phonons alone in PBEsol, at 300 K predicts that YAlSi [P-6m2] has a mean free path of electrons at 300 K of 27.0 nm.

r²SCAN+rVV10 predicts that Rb2Au3TlSb2 [R-3m] has a density-of-states mass of the electrons of 0.22 mₑ, an electron mass in the lightest direction of 0.14 mₑ, an electron mass in the heaviest direction of 0.54 mₑ, an electrons' distance to the next band at their edge of 1.17 eV, a density-of-states mass of the holes of 2.76 mₑ and a hole mass in the lightest direction of 0.41 mₑ.